Computed values

HSE06 on r2SCAN geometries run on amorphous In-Ga-Zn oxide (In:Ga:Zn = 2:1:1), Ga atom (bonded to 5 O; 3.73 Å from the defect) at interstitial H (charge -1; as H on metal; nearest metals Zn at 1.6 Å, In at 2.0 Å, In at 2.4 Å, Zn at 2.8 Å and Ga at 3.7 Å) (remark: such values missed their lab check; a learned potential made the glass; usually not the lowest form at this charge; includes a lasting rearrangement of the glass) finished: NQCC C_Q for Ga-71 = 11.1 MHz
DFT (r2SCAN) run on amorphous 3:1:1 indium-gallium-zinc oxide, In atom (bonded to 6 O at 2.11 to 2.39 Å), no defects, quench #4 (remark: such values missed their lab check, which had only other elements; a learned potential made the glass) finished: ¹¹⁵In C_Q = 251 MHz, EFG asymmetry parameter η = 0.67
ωB97M-V/SMD//B3LYP-D4 run on second transition state in the aqueous cleavage of the B-O bond of B(OH)F-OSi(OH)3 (a cluster model of borosilicate glass) by HF, 3 further explicit waters, etchant at 1 mol/L, associative path; at this point: H transfer finished: Wiberg bond order (WBO) of the boron–oxygen bond to the leaving group = 0.60, intrinsic atomic orbital (IAO) charge on the B center = 1.03 e, IAO-derived partial atomic charge on the O being displaced = -0.82 e
a collision-limit estimate on ωB97M-V//PBE0-D3(BJ) run on gas-phase reaction In(OiPr)3 → In(OiPr)2 + OiPr (remark: not checked against measurements) finished: upper limit of log10 k∞ (k∞ in s⁻¹) at 200 °C = -13.1, upper limit of log10 k∞ (k∞ in s⁻¹) at 300 °C = -7.1, upper limit of log10 k∞ (k∞ in s⁻¹) at 400 °C = -3.0
DFT (r2SCAN) run on trivalent silicon center bonded to one Si and two O atoms near the interface in SiO2-covered Si0.75Ge0.25(110) strained to match Si, 1.4 Å into the amorphous SiO2 from interface 1, total charge 0, reaction: Si-H + HF → Si-F + H2 (remark: one path at one site in one model; the products have a lower arrangement; only H's modes are counted; not checked against measurements) finished: zero-point energy contribution to the forward reaction barrier for hydrogen (¹H) = -0.137 eV, zero-point energy contribution to the forward reaction barrier for deuterium = -0.097 eV, ZPE(transition state) − ZPE(final state) for hydrogen = -0.027 eV, zero-point vibrational energy correction to the reverse activation barrier, deuterium isotope = -0.019 eV, zero-point energy correction to the reaction energy, with hydrogen = -0.110 eV, zero-point energy correction to the reaction energy, with deuterium = -0.078 eV
LAK run on intermetallic PdTl2 in I4/mcm, r2SCAN lattice parameters and atomic positions finished: average Fermi velocity = 8.04 ×10⁵ m/s
scalar-relativistic r2SCAN run on beryllium–platinum neutral-atom pair in isolation, lowest-energy state found, with respect to the isolated atoms (remark: not checked against measurements; lacks spin-orbit coupling, which matters here) finished: potential energy of interaction with the atoms 1.3 Å apart = 4.741 eV, potential energy of interaction with the atoms 1.4 Å apart = 1.007 eV, potential energy of interaction with the atoms 1.5 Å apart = -1.305 eV, potential energy of interaction with the atoms 1.6 Å apart = -2.674 eV
harmonic transition-state theory on optB88-vdW//rev-vdW-DF2 run on the reaction Ir(acac)(CO)2* → Ir(CO)2* + acac* on Ir(111) precovered with 7.4 Si per nm², 1.61 nm² cell, acac: acetylacetonate (remark: the same calculation in rev-vdW-DF2 missed its lab check on clean surfaces' barriers; may be too fast, as any rise to the separated fragments isn't counted) finished: log10(kf/s⁻¹) at 200 °C = 10.1, log10(kf/s⁻¹) at 300 °C = 11.0, log10(kf/s⁻¹) at 400 °C = 11.6, log10 of the probability of reaction per surface impingement from the gas at 300 °C = 0.0
rev-vdW-DF2 run on elementary step CHCHCHC* → CCHCHC* + H* at the Al/Ir-terminated (110) surface of IrAl (remark: this method missed its lab check) finished: Ea from the adsorbed reactant = 0.34 eV
scalar-relativistic LDA run on nickel–krypton neutral-atom pair in isolation, lowest-energy state found, with respect to the isolated atoms (remark: not checked against measurements) finished: potential energy of interaction with the atoms 1.2 Å apart = 38.18 eV, potential energy of interaction with the atoms 1.3 Å apart = 23.30 eV, potential energy of interaction with the atoms 1.4 Å apart = 13.86 eV, potential energy of interaction with the atoms 1.5 Å apart = 7.901 eV, potential energy of interaction with the atoms 1.6 Å apart = 4.192 eV, potential energy of interaction with the atoms 1.8 Å apart = 0.651 eV
hybrid DFT (HSE06) run on Al7BN8 in Cm, C-on-Al substitution, ordered alloy, 4b site with 4 N nearest neighbors at an average distance of 1.90 Å, chemical potentials set to those of the pure elements (remark: not checked against measurements) finished: ΔHf (EF = E_VBM + Eg/2) = 5.66 eV, favored charge state for the Fermi level at the gap center = 1 e, formation energy (charge +1, Fermi level at VBM) = 3.13 eV, formation energy (charge -1, Fermi level at VBM) = 9.93 eV
PBEsol on HSE06 geometries run on monoclinic HfO2 in P21/c, Y on Hf's site next to a vacancy of O, charge 0, spin 1/2, on the O site with 3 Hf at a mean 2.08 Å, about C1 symmetry, nucleus: Hf with 6 O at 2.04 to 2.23 Å, 3.45 Å from the atom with the most spin (remark: hardly checked against measurements for such a metal; the orbital term is left out, and may be large; the isotropic part lacks core polarization) finished: ¹⁷⁷Hf isotropic hyperfine parameter a_iso = 87.4 MHz, ¹⁷⁷Hf anisotropic hyperfine parameter b (A∥ = a + 2b) = 10.4 MHz